Simulation summary

Calculations on the (001) surface of ZrCuSi (Pnma) (3.6 Å film) with r²SCAN yield a nearest-neighbor distance averaged over all atoms of 2.436 Å, a height difference between the highest and lowest nuclei in the film of 2.277 Å and a minimum nearest-neighbour distance of 2.297 Å.

Calculations on AgCdInS3 (Cm) with HSE06 yield a volume of 25.1 A^3/atom.

Calculations on a (10-11)-oriented film of Co2Ni2Pd (~9 Å thick, indexed on the ordered crystal's axes, outermost Pd replaced by Pt) with AM05 yield a mean density of states in a window of roughly ±0.2 eV centred on E_F of 1.345 states/eV per atom, a spin polarization near the Fermi level of -67.21 % and a largest single-site spin moment (m_max) of 1.917 μB.

Calculations on a neutral iron antisite on the vanadium site in FeIr9V2 (P4/mmm) (48-atom supercell) with BEEF-vdW (remark: not the ground state) yield a mean density of states in a window of roughly ±0.4 eV centred on E_F of 0.818 states/eV per atom, a spin polarization near the Fermi level of 6.56 %, a M_tot per cell of 16.84 μB and a largest single-site spin moment (m_max) of 2.800 μB.

With PBEsol, we obtain for Cd3Se3TeZn(010) (Cm) (film 10.7 angstroms in thickness) a VBM depth below vacuum of 5.59 eV.

Calculations on the (101) surface of Ti5AlPb2 (I4/mcm) (4.6 Å film) with r²SCAN yield a mean density of states in a window of roughly ±0.2 eV centred on E_F of 1.282 states/eV per atom.

With r²SCAN+SOC, we obtain for rhenium incorporated on the tin sublattice in Au5Sn (R32) (on 1 of 4 sublattice sites) a mean density of states in a window of roughly ±0.4 eV centred on E_F of 0.415 states/eV per atom.

Calculations on CaS3Ti (I4/mcm) with MACE-MPA-0 (machine-learned potential) yield a highest Γ-point phonon frequency of the simulation cell of 400.5 cm⁻¹.